DFT results

Formula; Space group; System; Functional; Result
Cd₅STe₂Se₂; P1; -; HSE06; "highest zone-centre vibration of the computed cell 254.6 cm⁻¹; energy of mixing from Cd5STe4 and Cd5SSe4 in the I-4 structure 6.540 meV/atom"
Cd₂Zn₄SOTe₄; C2; -; r2SCAN; volume 25 Å³ per atom
B20 MnSi; P2₁3; +1.5% (001) biaxial strain; r2SCAN; lowest optical phonon at the zone centre (negative if imaginary) 184.5 cm⁻¹
SnGe₅C₂; Cmm2; P = 4 GPa; r2SCAN; density of states within about 0.2 eV of the Fermi level 0.114 states/eV per atom